{"formula": "B3 MgS", "xc": "GW (G₀W₀@PBE)", "theoretical band gap [eV]": 5.14}
{"formula": "tetragonal RuFe2Ni", "sg": "P4/mmm", "xc": "PBEsol", "magnetic moment [μB per atom]": 1.66}
{"formula": "trigonal ordered HfSSe0.5Te0.5", "sg": "P3m1", "xc": "r²SCAN+D3(BJ)", "density of states within about 0.2 eV of the Fermi level [states/eV per atom]": 0.220}
{"formula": "orthorhombic BaY2MnO5", "sg": "Immm", "case": "uniaxial strain ε = +1.6% along [100]", "xc": "PBEsol", "volume [Å³ per atom]": 13.8}
{"formula": "trigonal Si6CGe5", "sg": "P3m1", "xc": "PET-MAD-S 1.6 (machine-learned potential)", "volume [Å³ per atom]": 19.4}
{"formula": "cubic SrSi2", "case": "biaxially strained by -4.5% in the (111) plane", "xc": "PBEsol", "remark": "without LO-TO splitting", "highest zone-center phonon [cm⁻¹]": 475}
{"formula": "hexagonal HfTaAl3C4", "sg": "P-6m2", "case": "uniaxial strain ε = -0.8% along [1-100]", "xc": "PBEsol", "mean transverse strain [%]": 0.218}
{"formula": "MoReTe4", "case": "sheet, +1.6% uniaxial strain along a shortest lattice vector", "xc": "PBEsol", "lattice constant a [Å]": 3.402, "lattice constant b [Å]": 6.128, "mean distance to the nearest neighbour [Å]": 2.678, "height between the outermost atoms [Å]": 3.999, "shortest distance from Mo to its first shell of neighbours [Å]": 2.719, "longest distance from Mo to its first shell of neighbours [Å]": 2.961}
{"formula": "InAl2GaO6", "sg": "R3", "case": "+3% biaxial strain in the (0001) plane, other dimensions held", "xc": "PBE", "remark": "without LO-TO splitting", "highest zone-center phonon [cm⁻¹]": 614}
{"formula": "monoclinic Se", "sg": "C2/m", "xc": "PBEsol", "remark": "doubtful: the k-mesh, or the interpolation on it, may be too coarse", "density of states within about 0.2 eV of the Fermi level [states/eV per atom]": 0.152, "mean Fermi velocity [10⁵ m/s]": 6.014}
{"formula": "orthorhombic ZnSnN2", "sg": "Ima2", "xc": "PET-MAD-S 1.6 (machine-learned potential)", "volume [Å³ per atom]": 16.9}
{"formula": "CdZnSSe", "sg": "P3m1", "case": "-1% biaxial strain in the (0001) plane", "xc": "PBE", "remark": "without LO-TO splitting", "highest zone-center phonon [cm⁻¹]": 266}